Computed values

crystal	space group	case	method	result
AgAuC2O6	R32	2 + 2 superlattice	DFT (PBEsol)	density of electronic states g(E) within roughly 0.4 eV on either side of the Fermi level 0.502 states/eV per atom
K2 S1 Se1 Tl2	#26	(1,1) superlattice	DFT (PBEsol)	electron effective mass m* 0.55 mₑ
GdAl2	P6/mmm	-	r2SCAN meta-GGA	volume per atom 21.4 Å^3/atom
C2 Cu2 N2 S1 Se1	#7	(2,2) superlattice	r2SCAN meta-GGA	theoretical band gap 2.36 eV